DFT results

[mBEEF] HfNi4Al3 (P4/mmm), substitutional Pb on the Al site (PbAl) (site 3 of 3), 1-in-12 replacement: density of states within about 0.4 eV of the Fermi energy = 0.507 states/eV per atom
[DFT (PBEsol)] MgIr2In (P4/mmm), neutral Ir on the In site (IrIn), 32-atom simulation cell, with respect to the elemental phases: formation energy E_f = 1.43 eV